DFT results

* orthorhombic Ba2NbWN5 (Cmc21, No. 36): DFT-r2SCAN mean Bader basin volume (Ba) 23.3 Å³, mean Bader basin volume (Nb) 11.4 Å³, mean Bader basin volume (W) 12.1 Å³, mean Bader basin volume (N) 16.3 Å³
* tetragonal AcPSe (I4mm, No. 107): r²SCAN+rVV10 mean Bader basin volume (Ac) 24.3 Å³, mean Bader basin volume (P) 25.1 Å³, mean Bader basin volume (Se) 32.2 Å³
* rhombohedral MgZrP2 (R-3m, No. 166): DFT-r2SCAN mean Bader basin volume (Mg) 5.9 Å³, mean Bader basin volume (Zr) 13.3 Å³, mean Bader basin volume (P) 28.5 Å³
* orthorhombic Sr4CoSbO8 (Cmmm, No. 65): r²SCAN+U mean Bader basin volume (Sr) 16.7 Å³, mean Bader basin volume (Co) 7.4 Å³, mean Bader basin volume (Sb) 8.4 Å³, mean Bader basin volume (O) 14.3 Å³
* Ti13Ni2 (P-1): DFT-r2SCAN mean Bader basin volume (Ti) 15.4 Å³, mean Bader basin volume (Ni) 21.5 Å³
* orthorhombic BaCaZn3 (Cmcm, No. 63): DFT-r2SCAN mean Bader basin volume (Ba) 29.0 Å³, mean Bader basin volume (Ca) 17.8 Å³, mean Bader basin volume (Zn) 30.4 Å³
* tetragonal MgAg5Ga2 (I4/mmm, No. 139): DFT-r2SCAN mean Bader basin volume (Mg) 6.0 Å³, mean Bader basin volume (Ag) 19.2 Å³, mean Bader basin volume (Ga) 17.5 Å³
* tetragonal Zr2PtGa2 (P4/mbm, No. 127): DFT-r2SCAN mean Bader basin volume (Zr) 15.1 Å³, mean Bader basin volume (Pt) 25.4 Å³, mean Bader basin volume (Ga) 16.7 Å³
* orthorhombic HfIrPtCu (Pmmm, No. 47): DFT-r2SCAN mean Bader basin volume (Hf) 11.4 Å³, mean Bader basin volume (Ir) 18.8 Å³, mean Bader basin volume (Pt) 18.8 Å³, mean Bader basin volume (Cu) 11.3 Å³
* rhombohedral Na2AgPbF6 (R3, No. 146): DFT-r2SCAN mean Bader basin volume (Na) 8.3 Å³, mean Bader basin volume (Ag) 18.4 Å³, mean Bader basin volume (Pb) 19.5 Å³, mean Bader basin volume (F) 16.3 Å³
* rhombohedral Rb4BaPu3O12 (R-3, No. 148): r²SCAN+U mean Bader basin volume (Rb) 23.9 Å³, mean Bader basin volume (Ba) 22.5 Å³, mean Bader basin volume (Pu) 14.2 Å³, mean Bader basin volume (O) 15.4 Å³
* Y2CuFeO6 (P21/c): r²SCAN+U mean Bader basin volume (Y) 11.9 Å³, mean Bader basin volume (Cu) 8.5 Å³, mean Bader basin volume (Fe) 6.8 Å³, mean Bader basin volume (O) 12.0 Å³
* tetragonal Nb3Ga2 (P4/mbm, No. 127): DFT-r2SCAN mean Bader basin volume (Nb) 16.7 Å³, mean Bader basin volume (Ga) 16.8 Å³
* tetragonal Ca2MgRh4Ge3 (P-4m2, No. 115): DFT-r2SCAN mean Bader basin volume (Ca) 13.4 Å³, mean Bader basin volume (Mg) 5.9 Å³, mean Bader basin volume (Rh) 23.2 Å³, mean Bader basin volume (Ge) 18.2 Å³
* rhombohedral Ca2NF (calcium nitride fluoride) (R3m, No. 160): DFT-r2SCAN mean Bader basin volume (Ca) 13.2 Å³, mean Bader basin volume (N) 18.7 Å³, mean Bader basin volume (F) 17.4 Å³
* hexagonal Y6Pd2Si (P-62m, No. 189): DFT-r2SCAN mean Bader basin volume (Y) 19.9 Å³, mean Bader basin volume (Pd) 37.0 Å³, mean Bader basin volume (Si) 36.8 Å³
* orthorhombic HgC4N2H4Br2 (Imma, No. 74): r²SCAN+rVV10 mean Bader basin volume (Hg) 20.1 Å³, mean Bader basin volume (C) 10.8 Å³, mean Bader basin volume (N) 12.5 Å³, mean Bader basin volume (H) 5.7 Å³, mean Bader basin volume (Br) 35.6 Å³
* tetragonal GdScGe (I4/mmm, No. 139): DFT-r2SCAN mean Bader basin volume (Gd) 21.3 Å³, mean Bader basin volume (Sc) 14.9 Å³, mean Bader basin volume (Ge) 33.9 Å³
* La3Mg3Pd2In (P-62m): DFT-r2SCAN mean Bader basin volume (La) 25.4 Å³, mean Bader basin volume (Mg) 9.6 Å³, mean Bader basin volume (Pd) 36.9 Å³, mean Bader basin volume (In) 48.3 Å³
* In8Sn3 (C2/m): DFT-r2SCAN mean Bader basin volume (In) 25.9 Å³, mean Bader basin volume (Sn) 29.0 Å³
* trigonal ScWReO8 (P3m1, No. 156): r²SCAN+rVV10 mean Bader basin volume (Sc) 8.5 Å³, mean Bader basin volume (W) 11.4 Å³, mean Bader basin volume (Re) 11.5 Å³, mean Bader basin volume (O) 17.4 Å³
* Yb3Co (Pnma): DFT-r2SCAN mean Bader basin volume (Yb) 23.9 Å³, mean Bader basin volume (Co) 32.0 Å³
* SrRhAgGe (P4/nmm): DFT-r2SCAN mean Bader basin volume (Sr) 20.0 Å³, mean Bader basin volume (Rh) 19.1 Å³, mean Bader basin volume (Ag) 28.9 Å³, mean Bader basin volume (Ge) 23.4 Å³
* monoclinic Cr2(PO4)(P2O7) (C2/c, No. 15): r²SCAN+U mean Bader basin volume (Cr) 7.3 Å³, mean Bader basin volume (P) 2.8 Å³, mean Bader basin volume (O) 14.6 Å³
* Mg3Ag5 (P4/mmm): DFT-r2SCAN mean Bader basin volume (Mg) 6.2 Å³, mean Bader basin volume (Ag) 24.7 Å³
* tetragonal Li2PuTiF8 (I-4, No. 82): r²SCAN+U mean Bader basin volume (Li) 3.1 Å³, mean Bader basin volume (Pu) 17.1 Å³, mean Bader basin volume (Ti) 8.1 Å³, mean Bader basin volume (F) 13.5 Å³
* rhombohedral K3HgI3 (R-3, No. 148): r²SCAN+rVV10 mean Bader basin volume (K) 23.1 Å³, mean Bader basin volume (Hg) 43.9 Å³, mean Bader basin volume (I) 58.7 Å³
* orthorhombic ZnSeO4 (zinc selenate) (Pmn21, No. 31): DFT-r2SCAN mean Bader basin volume (Zn) 9.2 Å³, mean Bader basin volume (Se) 8.0 Å³, mean Bader basin volume (O) 13.3 Å³
* tetragonal NbPd2Pt9 (P4/mmm, No. 123): DFT-r2SCAN mean Bader basin volume (Nb) 11.2 Å³, mean Bader basin volume (Pd) 13.8 Å³, mean Bader basin volume (Pt) 16.1 Å³
* Y12Co5Te (Immm): DFT-r2SCAN mean Bader basin volume (Y) 21.0 Å³, mean Bader basin volume (Co) 28.6 Å³, mean Bader basin volume (Te) 45.1 Å³
* orthorhombic LaRhAl (Pnma, No. 62): DFT-r2SCAN mean Bader basin volume (La) 22.0 Å³, mean Bader basin volume (Rh) 28.2 Å³, mean Bader basin volume (Al) 12.6 Å³
* orthorhombic Rh2B (Pnma, No. 62): DFT-r2SCAN mean Bader basin volume (Rh) 13.9 Å³, mean Bader basin volume (B) 6.7 Å³